DFT results

SevenNet-0 (machine-learned potential) gives a mercury atom occupying a sodium lattice site (HgNa) in As2 Cs2 Li3 Na1 (Pm, monoclinic) (1 in every 4 substituted) a substitution energy of -0.25 eV.